Q: What does WC give for triclinic AuCuInGaTe₂Se₂ (P1, No. 1) (remark: doubtful: it includes the strain energy of another functional's geometry)?
A: The formation energy per atom is -0.28 eV atom⁻¹.

In experiments on unstrained Pt3In (Cu3Au type, Pm-3m), the band gap is 0 eV (a metal, no gap).
Q: What does DFT-PBEsol give for L12 Pt₃In (Pm3̄m, No. 221) (+1.6% (111) biaxial strain, out-of-plane dimension fixed)?
A: The calculated band gap E_g is 0.00 eV.

Q: What does PET-OMat-S (machine-learned potential) give for tetragonal Cu₂Ag (P4/nmm, No. 129) (remark: without LO-TO splitting)?
A: The highest optical phonon frequency at Γ is 220 cm^-1.

Q: What does PET-OMAD-S (machine-learned potential) give for monoclinic Sr₂Ca₂Zn₂P₂BiSb (Cm, No. 8)?
A: The formation energy per atom is -0.88 eV atom⁻¹.

Task: estimate the MS2 result for YZrB4 (Immm).
Answer: DOS within ~0.2 eV of E_F 0.208 states/eV per atom

Task: estimate the DFT-r2SCAN result for orthorhombic Sc₂AgGa₃ (Pmm2, No. 25).
Answer: cell length a 3.228 Å, lattice constant b 4.411 Å, unit-cell parameter c 7.583 Å, D_calc 6.260 g/cm3, nearest-neighbor distance averaged over all atoms 2.664 Å and distance from Ga to its farthest first-shell neighbor 2.548 Å

Q: What does DFT-HSE06 give for ZrWCoSi2 (I-4m2)?
A: The calculated band gap E_g is 0.00 eV.

Task: estimate the GAM result for tetragonal RhAlCu₆ (P4/mmm, No. 123).
Answer: cell volume per atom 13.0 Å3/atom